We ran RPBE ΔSCF on r²SCAN+rVV10 geometries on a surface Al atom (bonded to 6 Ru and 3 Al, and to F of the adsorbate; level with the adsorbate-free surface's top heavy atom) beside reacted SiF4 (split into F3Si (on Ru) and F (on Al and Ru)) on bare (110) face of RuAl (surface coverage 1.00 nm⁻²) (remark: its lab check passed, but had no case like this; other products may be lower) and found that its ΔBE(Al 2p3/2) vs. the substrate peak is 0.75 eV. We ran r2SCAN on the CsCl-type RuAl(110) / 4 atomic planes of Mo2N (fcc metal with ordered N in half of its octahedral holes)(001) / CsCl-type RuAl(110) junction (bottom-to-top order, 7:5:7 commensurate interface supercell (surface cells per layer), max. strain 1.2%, layer-to-layer twist of close-packed rows 9°, then 9°) (remark: an idealized interface) and found that its interlayer spacing at the bottom RuAl/Mo₂N interface is 2.28 Å, its nearest-neighbor Al-N distance (shortest) across the lower Mo₂N/RuAl interface is 3.36 Å, its nearest-neighbor Al-Mo distance (shortest) across the lower Mo₂N/RuAl interface is 2.55 Å, its nearest-neighbor Ru-N distance (shortest) across the lower Mo₂N/RuAl interface is 2.13 Å and its nearest-neighbor Ru-Mo distance (shortest) across the lower Mo₂N/RuAl interface is 2.28 Å. When an O atom (bonded to 2 In and 1 Ga; 3.84 Å from the defect) at an O vacancy (charge +2; the missing O was bonded to 3 In and 1 Zn; nearest metals Zn at 1.7 Å, In at 2.2 Å, In at 2.3 Å, Ga at 3.1 Å and Ga at 3.3 Å) in InGaZnO₄ (amorphous) is calculated with r2SCAN (remark: not checked against measurements; a learned potential made the glass; includes a lasting rearrangement of the glass; without the cell's charged background, about 0.2 eV higher per unit of positive charge; with the core hole its sign may differ), the O 1s BE shift (initial state only) vs. mean O BE of the defect-free film is -0.54 eV and the initial-state contribution to the O 1s binding energy shift, referenced to the same atom with no defect present is -0.15 eV. When the reaction of [CeF₃(H₂O)₅]⁺ with F⁻ in water to give dissolved [CeF₄(H₂O)₄] and H₂O is calculated with PBE0-D3(BJ)/SMD//B3LYP-D4 with no outer waters (remark: the same calculation in ωB97M-V/SMD missed its lab check; the method's mean absolute error on like measurements is 8.8 log units), the log10 of the complex formation constant at 25 °C is 18.3. When the removal of one chlorine atom from an isolated TaF₂Cl₃ molecule to leave TaF₂Cl₂ is calculated with CCSD(T)//ωB97X-D3(BJ) (remark: not checked against measurements), the BDE at 0 K is 4.00 eV. When the gas-phase reaction SiCl3OH → SiCl3O + H is calculated with RPBE//PBE0-D3(BJ) (remark: not checked against measurements), the reaction enthalpy at 298 K is 471.4 kJ/mol. When the bond-breaking step Si₂H₆* → SiH₃SiH₂* + H* on chlorine-precovered molybdenum (110), 8.9 Cl nm⁻² (slab cell with a surface area of 1.12 nm²) is calculated with RPBE//rev-vdW-DF2 (remark: not checked against measurements; an adsorbed state may be short-lived; the layer rearranges into a higher form than its reference, and a lower one may exist), the ΔrE for separately adsorbed species is 0.80 eV. We ran transition-state theory on CCSD(T)//PBE0-D3(BJ) on the gas-phase reaction Hf(MeCp)2Me(OMe) → Hf(MeCp)2HMe + HCHO (remark: not checked against measurements) and found that its log10(k∞/s⁻¹) at 200 °C is -15.0, its log10(k∞/s⁻¹) at 300 °C is -10.2 and its log10(k∞/s⁻¹) at 400 °C is -6.7. When the reaction CH4* → CH3* + H* on Ru(0001) is calculated with rev-vdW-DF2 (remark: not checked against measurements), the ΔrE for separately adsorbed species is -0.52 eV. We ran HSE06 on r²SCAN+rVV10 geometries on an unsupported 8-cation-layer (101) slab cleaved from ferroelectric o-HfO₂ (Pca21) (biaxially strained by -1.5%, positive and negative faces capped with OH⁻ and H⁺ respectively, 1 of each per 35 Å² cell, polar axis [001]) (remark: not checked against measurements; sensitive to the arrangement of H; the k-mesh can miss a band edge) and found that its electron affinity χ of the positively poled surface, referenced to the bulk conduction band minimum is 1.01 eV and its electron affinity from the bulk CBM at the negative polar surface is 0.82 eV. We ran rev-vdW-DF2 on the decomposition of surface-bound CHCC to surface-bound CH and C2 on silicon-terminated TaSi₂(101̄2) (remark: not checked against measurements; the surface itself rearranges) and found that its ΔrE for separately adsorbed species is 0.40 eV. We ran rev-vdW-DF2//r²SCAN+rVV10 on the etch step *NH2 + *NH → *N + NH3(g) (NH3 forming from NH2 and a neighbouring NH; once the site has reacted with 3 HF) on bare β-Si3N4(0001) (1.50 nm² cell) (remark: not checked against measurements; the initial surface may have a lower form; the surface is metastable, as it has a lower form) and found that its ΔE‡ is 0.94 eV, its transition-state energy relative to the adsorbed products is 1.19 eV and its overall energy barrier, desorption included (largest energy rise from any state to any later state) is 2.16 eV. When tetragonal (P42/nmc) HfO₂:Sc with Sc at a cation-site fraction of 6.25% and compensating V_O at an O-site fraction of 1.56% (εxx = εyy = 0% referred to the polar phase's (111) plane, this phase's own lowest-energy orientation, one SQS realization, Hf₃₀Sc₂O₆₃) is calculated with r²SCAN+rVV10 (remark: the tetragonal cell is distorted, and is tetragonal only on average), the average effective coordination number of Sc is 5.9, the mean bond length around Sc is 2.130 Å, the average effective coordination number of Hf is 6.6, the mean bond length around Hf is 2.134 Å, the average effective coordination number of O is 3.4 and the mean bond length around O is 2.136 Å. We ran CCSD(T)//ωB97X-D3(BJ) on gaseous MoCl2I (name: dichloroiodomolybdenum) (remark: not checked against measurements) and found that its vertical ionization energy is 8.72 eV, its ionization energy (adiabatic) is 8.64 eV and its EA_ad is 2.66 eV. We ran r²SCAN on r²SCAN+rVV10 geometries on an N atom (bonded to 3 C) of gaseous trimethylamine (NMe3) (isolated, in vacuum) and found that its Bader atomic charge q(N) in the electronic ground state is -1.12 e and its Bader atomic charge q(N) in the core-hole final state, hole charge counted is -1.13 e. When polar orthorhombic (Pca21) ZrO2 with Bi on 6.25% of the cation sites and compensating vacancies on 1.56% of the O sites (stress-free, one quasi-random Zr30Bi2O63 cell, lowest unconstrained path found for polarization reversal in 32 formula units) is calculated with r²SCAN+rVV10 (remark: not checked against measurements), the activation barrier for ferroelectric switching is 35.2 meV per formula unit. When the reaction [C4H9S]* + SiH2I2 → I* + [C4H9S]SiH2I at a full inhibitor layer of butanethiol (bound by BuSH → C4H9S* + ½ H2; 5.6 per nm²) on bare (100) face of TiN (in-plane cell area 1.78 nm²) is calculated with rev-vdW-DF2//r²SCAN+rVV10 (remark: not checked against measurements; other bonds change too; the reference layer relaxed to a lower form), the ΔE, separated reactants → adsorbed products is 0.13 eV and the ΔEr for non-interacting reactants going to non-interacting products is 0.60 eV. We ran optB86b-vdW on r²SCAN geometries on Ag migration by the vacancy mechanism in Cu [Fm-3m] (on Cu's site, paired with a vacancy of Cu) (remark: the same calculation in r2SCAN missed its lab check on differences between solutes) and found that its activation energy of diffusion with equilibrium vacancies is 1.74 eV and its activation energy of diffusion at a fixed vacancy concentration is 0.60 eV. We ran rev-vdW-DF2 on CH₃CHO* on mixed Ru/Si-terminated RuSi(110) (CsCl structure) (remark: this method missed its lab check) and found that its Ead (negative = bound) is -0.74 eV and its energy of formation from CH₄(g), H₂O(g) and H₂(g) is 1.80 eV. We ran RPBE on rescaled r²SCAN geometries on a freestanding [001]-oriented nanowire, 0.83 nm in diameter, of CuAl₂ [I4/mcm] (longitudinal transport at 300 K, one 18-atom Al₁₂Cu₆ unit per period) (remark: not checked against measurements) and found that its ballistic conductance for a Fermi level shift of -0.2 eV is 3.49 G₀, its ballistic conductance for a Fermi level shift of -0.1 eV is 4.09 G₀, its ballistic conductance for a Fermi level shift of +0.1 eV is 2.07 G₀ and its ballistic conductance for a Fermi level shift of +0.2 eV is 2.05 G₀. When polar orthorhombic ZrO₂ with Si substituting for 6.25% of the cations ((111)-oriented film at +1% epitaxial strain, biaxial, one Zr₃₀Si₂O₆₄ special quasirandom structure, uniform switching through the Pbcm phase, oxygen ions passing through the cation planes) is calculated with r²SCAN+rVV10 (remark: not checked against measurements; the polar phase is strongly distorted), the activation barrier for ferroelectric switching is 185.6 meV per formula unit, the ΔE(reversed − initial), same dopant site occupancy is 2.7 meV per formula unit, the spontaneous polarization Ps (half the switched charge along c) is 80.9 μC cm⁻² and the spontaneous polarization Ps perpendicular to the film plane is 46.7 μC cm⁻². We ran RPBE//r²SCAN+rVV10 on a neutral Bi atom on Si's site in clean Si(001)-2×1 (2.36 nm² cell) (remark: r2SCAN+rVV10 missed its lab check) and found that its energy of the atom in the outermost layer relative to the ninth layer is -2.20 eV, its energy of the atom in the second layer relative to the ninth layer is -0.66 eV, its E(layer 3, between dimer rows) − E(layer 9) is -0.49 eV, its ΔE(9→3) under a dimer row, negative when favorable is -0.20 eV, its segregation energy from the ninth to the fourth atomic layer (between the dimer rows), negative if favourable is -0.42 eV and its energy of the atom in the fourth layer under a dimer row relative to the ninth layer is -0.24 eV. We ran optB88-vdW//rev-vdW-DF2 on the reaction Ti(N(CH3)2)3(Cp)* → Ti(CH3NCH2)(N(CH3)2)2(Cp)* + H* on Al-terminated Al3Ti(110) (remark: the same calculation in rev-vdW-DF2 missed its lab check) and found that its ETS − EIS, with the adsorbed reactant as initial state is 1.25 eV and its Ea,app (from the gas-phase reactant) is 0.02 eV. We ran PBEsol on the step along [001] on the (110) surface of NiAl [Pm-3m] (unreconstructed, one layer high, from the vicinal (320) surface with terraces 10.1 Å wide, lowest-energy edge termination in PBEsol at midway chemical potentials, whose least coordinated atom is Al with 8 neighbours, with 0.5 more Al atoms per period than the crystal and its terraces would have, for the Al atom with 8 neighbours within 2.98 Å) and found that its displacement Δz from the ideal bulk site along the outward normal of the vicinal surface is -0.04 Å and its average bond length change relative to bulk is -1.1 %. We ran r²SCAN+rVV10 on rescaled rev-vdW-DF2 geometries on Al/Rh-terminated RhAl(110) with one Al atom 2.2 Å below the surface replaced by Pt (remark: the same calculation in rev-vdW-DF2 missed its lab check on pure metals) and found that its E_sub (Pt replacing Al, solid Pt and Al as references) is 3.01 eV and its energy of the impurity at this site relative to the same kind of site 4.3 Å deep (negative means more stable here) is -0.01 eV. When H interstitial near the amorphous HfO₂/amorphous In₃GaZn₂O₈ interface (distance to interface 1 = 1.7 Å, in a-HfO₂, CN(O) = 1 at q = +1, CN(In) = 1 and CN(Zn) = 1 at q = -1) is calculated with HSE06 (remark: one site in one model), the spin-only total magnetic moment of the supercell, charge state +1 is 0.00 μ_B, the shortest bond length of the H atom, to O, charge state +1 is 0.970 Å and the partial charge of the hydrogen atom from intrinsic atomic orbitals, charge state +1 is 0.38 e. We ran ωB97X-D3(BJ) on the protonolysis reaction SiHCl₃(g) + HCOOH(g) → SiCl₃OCHO(g) + H₂(g) and found that its singlet TS entropy relative to isolated reactants (T = 298 K, p = 1 bar) is -160.2 J/(mol K) and its ZPE correction to the singlet barrier height measured from the isolated reactants is -4.0 kJ/mol. We ran rev-vdW-DF2 on the reaction SiCl2N(CH3)2* → SiClN(CH3)2* + Cl* on Si-terminated C49-TiSi2(021) (axes a < c < b) (remark: the barrier may be too low, as DFT didn't follow the whole path) and found that its Si-Cl bond length in the transition state (breaking bond) is 2.49 Å, its magnitude of the imaginary frequency at the transition state in the rigid-slab approximation is 34 1/cm, its net Bader charge on the adsorbate in the activated complex is -0.87 e and its ZPE(TS) − ZPE(reactant state) is -0.02 eV. We ran r²SCAN molecular dynamics on one impact of a neutral 14.3 eV Xe atom on bare Pt(111) slab (45° off-normal incidence, aimed along a line 1.71 Å from one top-layer Pt atom and 0.47 Å from another, substrate temperature 0 K, depths relative to the highest substrate atom, negative above it) (remark: one trajectory, not a mean) and found that its slab KE at t = 1.3 fs is 0.00 eV, its slab KE at t = 16.5 fs is 0.00 eV, its slab KE at t = 30.6 fs is 0.00 eV, its slab KE at t = 44.8 fs is 0.00 eV, its slab KE at t = 59 fs is 0.00 eV and its slab KE at t = 73.7 fs is 0.10 eV. When gaseous Rh(OH)3 (name: trihydroxorhodium) is calculated with r²SCAN-D4//ωB97X-D3(BJ) (remark: not checked against measurements), the vertical ionization energy is 8.95 eV, the ionization energy (adiabatic) is 8.77 eV, the VEA is 0.67 eV, the EA_ad is 1.80 eV and the anion VDE is 2.49 eV. We ran scalar-relativistic r²SCAN on an isolated pair of neutral Ni and Mo atoms (lowest electronic state found, head-on collision, by centre-of-mass energy) (remark: not checked against measurements) and found that its r_min at 1000 eV is 0.602 Å and its r_min at 3000 eV is 0.4241 Å. When N on O's site with added F near the interface of amorphous SiO2 on amorphous InGaZnO4 (model 2) (3.5 Å into the amorphous InGaZnO4 from interface 1) is calculated with HISS (remark: one site in one model; a metastable level in HSE06; the glass itself may hold the carrier; includes a wider rearrangement of the stack; the same calculation in HSE06 missed its lab check), the defect level (+1/0) above EV of a-InGaZnO₄ is 3.37 eV and the defect level (0/-1) above EV of a-InGaZnO₄ is 2.97 eV.